* SiC (P6₃mc), substitutional Ge on the Si site at the Si-core 90° Shockley partial in the basal plane, 4H polytype, Burgers vector 1/3⟨1-100⟩, line along ⟨11-20⟩, glide plane (0001), core structure: glide set, with the double-period reconstruction, one defect per 12.3 Å of line: r2SCAN (remark: this method missed its lab check in Si) segregation energy to the dislocation for charge state 0, sign chosen so that positive means attraction 0.28 eV
* InP (F4̄3m), N_P substitutional defect at a 90° Shockley partial with P core, Burgers vector 1/6⟨112⟩, line along ⟨110⟩, glide plane (111), core structure: glide set, with the double-period reconstruction, one defect per 16.7 Å of line: r2SCAN (remark: this method missed its lab check in Si) segregation energy to the dislocation for charge state 0, sign chosen so that positive means attraction 0.68 eV